4H-silicon carbide in P6₃mc, #186, (Al(Si)–Fᵢ) defect complex, 4H polytype, charge -1, spin 1/2, on the hexagonal site of Si, about C1 symmetry, nucleus: C with 4 Si at 1.88 to 1.89 Å, 2.8 Å from the atom with the most spin by HSE06 (remark: this charge is never the stable one) => smallest-magnitude principal component of the carbon-13 HFC tensor 14.9 MHz, intermediate-magnitude principal value of the ¹³C hyperfine tensor 15.1 MHz, ¹³C hyperfine tensor eigenvalue with the largest absolute value 34.2 MHz, core polarisation term of the ¹³C isotropic HFCC -6.63 MHz
diamond (carbon), (Mg(C)–Si(C)) defect complex, charge +1, spin 1/2, about Cs symmetry, nucleus: C with 3 C at 1.47 to 1.66 Å and 1 Mg at 1.82 Å, 2.97 Å from the atom with the most spin, mean of 2 alike by HSE06 (remark: probably depends on the cell's size) => smallest-magnitude principal component of the carbon-13 HFC tensor 1.96 MHz, intermediate-magnitude principal value of the ¹³C hyperfine tensor 2.13 MHz, ¹³C hyperfine tensor eigenvalue with the largest absolute value 19.6 MHz, core polarisation term of the ¹³C isotropic HFCC -6.49 MHz